Simulation summary

formula; system; theory; remark; gas-phase electronic term ΔE‡_gas of the Gibbs energy of activation at 25 °C [kJ/mol]; continuum solvation correction ΔΔG_solv to the free-energy barrier at 25 °C [kJ/mol]; ΔZPVE term in ΔG‡ (25 °C) [kJ/mol]; thermal enthalpy term in the activation free energy at 25 °C [kJ/mol]; entropic contribution (−TΔS‡) to the Gibbs free energy of activation at 25 °C [kJ/mol]
cleavage of the Si–N bond in the silicon nitride model cluster Si(NH2)3-N(SiH3)2 by aqueous OH⁻ in the presence of N(CH3)4⁺; 3 further explicit waters, etchant at 1 mol/L, its parts already together, associative path; ωB97M-V/SMD//B3LYP-D4; "this method missed its lab check; ωB97M-V's Si-N barriers are far below those from measured etch rates"; -10.7; -2.0; 9.7; -1.2; 56.2
aqueous Hf-O scission with F⁻ as the etching species (Hf(OH)3-OHf(OH)3 cluster for HfO2); 2 further explicit waters, etchant at 1 mol/L, a path on which the metal first binds the new group; ωB97M-V/SMD//B3LYP-D4; "this method missed its lab check; the metal has fewer neighbors than in many solids, so may react far more easily than its film; the metal may hold too few waters; ωB97M-V's barriers on metals are below measured ones; forms with a further bridge, which can be much lower, were left out"; 47.2; 7.1; -0.7; -3.1; 5.7